| Crystal | Case | Theory | Remark | ²⁵Mg nuclear quadrupole coupling constant [MHz] | Spin-up minus spin-down electron count in the atom's Voronoi cell [electrons] |
|---|---|---|---|---|---|
| B1 MgO | platinum at the magnesium position, charge +1, spin 1/2, about D4h symmetry, nucleus: Mg with 6 O at 2.07 to 2.18 Å, 4.24 Å from the atom with the most spin, mean of 4 alike | r²SCAN on HSE06 geometries | - | 4.60 | 0.001 |
| c-BN | magnesium at the boron position, charge +1, spin 1, about C3v symmetry, nucleus: Mg with 4 N at 1.82 to 1.85 Å, part of the defect, 1.85 Å from the atom with the most spin | DD-PBE0 on HSE06 geometries | probably depends on the cell's size | -14.2 | 0.043 |